First-principles data

crystal, symmetry, functional, ΔEf [eV/atom]
BaPd2P2, I4/mmm, PBEsol, -0.82
NaNGeO, #160, LDA, -0.45
HfMoSi, P3m1, PET-OMAD-S (machine-learned potential), -0.09
Ta2ZrC3, I4/mmm, PBEsol, -0.76